Computed values

Crystal & Symmetry & Theory & Electron band mass [m_0] \\
\hline
CdN6 & C2 & MGGAC & 0.79 \\
SnGe2SiO8 & Immm & TM & 0.25 \\